DFT results

Formula	Symmetry	Case	expt.	Functional	Remark	Result
wurtzite magnesium selenide	-	(101̄0) slab, slab thickness = 14.6 Å	-	DFT (r2SCAN)	-	valence band maximum below the vacuum level 6.51 eV
ordered Mg₀.₅Zn₀.₅S	R3m	-	-	DFT (r2SCAN)	-	unit-cell edge length a 3.901 Å; unit-cell edge length c 19.16 Å; D_calc 3.035 g/cm³; average distance from each atom to its closest neighbor 2.362 Å; average distance from Mg to its 4 nearest neighbors 2.419 Å
HfSSe	-	neutral S-on-Se antisite (S_{Se}) in a sheet, 36 atoms/cell	-	hybrid DFT (HSE06)	-	E_vac − E_CBM 4.91 eV
Ti₆CN₅	C2/m	(100) slab, slab thickness = 9.0 Å	-	DFT-PBEsol	-	E_vac − EF 2.92 eV
YMnAl	-	(100)-oriented slab, roughly 10 angstroms thick, using the ordered phase's crystallographic axes, outermost aluminum atoms replaced by gallium	-	DFT (r2SCAN)	-	electronic DOS in a window of about ±0.2 eV centered on the Fermi energy 0.759 states/eV per atom; spin polarization around the Fermi energy -21.20 %; maximum local spin moment 3.824 μ_B
TiHfCN	P4/mmm	(110) slab, slab thickness = 4.5 Å	-	DFT-PBE	-	surface energy per unit area 1.48 J/m2
wurtzite gallium antimonide	P6₃mc	-	GaSb (zincblende, F-43m): density = 5.614 g/cm³	DFT-PBEsol	-	unit-cell edge length a 4.299 Å; unit-cell edge length c 7.086 Å; D_calc 5.606 g/cm³; average distance from each atom to its closest neighbor 2.638 Å; shortest interatomic distance 2.638 Å
TaNbC	C2/m	substitutional P on the C site (P_{C}), doped at 1 in 8, biaxially strained by +1.5% in the (112̄0) plane	-	PET-MAD-S 1.6 (machine-learned potential)	-	substitution energy 1.03 eV
NiCu6	-	(001) film, about 8 Å thick ({311} on the underlying cubic axes), with Ag for the outermost Cu	-	optB86b-vdW	-	E_vac − EF 4.60 eV
Li₈TiO₆	P6₃cm	neutral missing O atom (v_{O}) (next to 4 Li and 1 Ti), 30 atoms/cell	-	hybrid DFT (HSE06)	doubtful	calculated largest spacing between adjacent energy levels near the Fermi level 2.526 eV
2H-tungsten telluride	-	isolated sheet, number of layers: 2	-	revTPSS	-	valence band maximum below the vacuum level 4.70 eV
Zr₂Ti₂CN₃	R3̄m	substitutional F on the N site (F_{N}) (next to 3 Ti and 3 Zr), 1 out of 12	-	DFT-PBEsol	-	electronic DOS in a window of about ±0.4 eV centered on the Fermi energy 0.333 states/eV per atom
Hf₃CN₂	P6₃22	-	-	DFT-PBE	-	electronic DOS in a window of about ±0.4 eV centered on the Fermi energy 0.270 states/eV per atom
SrSnS₂	P2₁/c	-	-	DFT (r2SCAN)	-	ΔEf -1.51 eV/atom
ordered Sn₀.₅Ge₀.₅Se	Pmc2₁	isolated sheet, number of layers: 3	-	DFT-PBEsol	-	calculated min. direct gap 0.600 eV
Si2CO6	C2	-	-	DFT (LDA)	-	unit-cell edge length a 7.462 Å; length of lattice vector b 4.788 Å; unit-cell edge length c 5.031 Å
BaSn₅	-	(112̄0)-oriented slab, t ≈ 8 Å, outermost Sn atoms replaced with Ge	-	DFT (LDA)	-	E_vac − EF 3.86 eV
MgCdSn2P4	I-4	In substituting for Cd, 1 in 4	-	DFT-PBEsol	-	substitution energy 0.56 eV
ordered AlTe₀.₅Se₀.₅	-	isolated sheet	-	r²SCAN+D4	-	valence band maximum below the vacuum level 5.73 eV
Au₆SbAsS₆	R3	-	-	DFT-PBEsol	-	hole conductivity effective mass (directional harmonic mean) 0.594 mₑ; mixing energy relative to Au₃AsS₃ and Au₃SbS₃ in the R3c structure 2.686 meV/atom
CdZnAl₄O₈	C2/m	-	-	HSE06@PBE	-	calculated Eg 4.09 eV
GdRuPdSi2	I-4m2	-	-	DFT (r2SCAN)	-	electronic DOS in a window of about ±0.4 eV centered on the Fermi energy 0.433 states/eV per atom; spin polarization around the Fermi energy 0.92 %; maximum local spin moment 7.102 μ_B
ScSbSe₂Te	R3m	isolated sheet, 1L	-	PBE+D3(BJ)	-	energy of cleavage 0.49 J/m2
InAgTe₂	P4̄2₁m	(100) slab, slab thickness = 14.7 Å	-	DFT-PBE	-	valence band maximum below the vacuum level 5.11 eV
NbVC	P3m1	(11-20) surface, 7.5 Å film	-	SevenNet-l3i5 (machine-learned potential)	-	surface energy per unit area 2.95 J/m2
CoCuAl₃	P3m1	-	-	DFT-PBEsol	-	electronic DOS in a window of about ±0.2 eV centered on the Fermi energy 0.275 states/eV per atom; polycrystalline shear modulus in the Voigt-Reuss-Hill approximation 86.03 GPa; E_VRH 211.6 GPa; elastic stiffness constant C11 239.4 GPa; elastic stiffness constant C12 81.82 GPa; elastic stiffness constant C13 61.60 GPa
ordered Sr₀.₁₂₅Ca₀.₈₇₅	P6̄m2	-	-	DFT (r2SCAN)	-	volume per atom 45.0 Å³ per atom
SrMg2N2	P-3m1	(11-20) surface, 7.3 Å film	-	PET-OMAD-S (machine-learned potential)	-	surface energy per unit area 1.38 J/m2
InGaSe2	Cm	sheet, 1 layer	-	HSE06@PBE	-	calculated min. direct gap 2.783 eV
w-boron nitride	P6₃mc	(101̄0) slab, slab thickness = 8.8 Å	-	revPBE	-	valence band maximum below the vacuum level 6.18 eV
zinc-blende ZnS	-	neutral missing Zn atom (v_{Zn}), 32 atoms/cell	-	DFT-PBE	doubtful: the moment doesn't fit the electron count, so bands are partly filled on this k-mesh	total spin magnetic moment of the cell 0.886 μ_B; maximum local spin moment 0.091 μ_B
YIn₂N₃	Cmcm	-	-	DFT (r2SCAN)	-	CBM effective mass 0.24 mₑ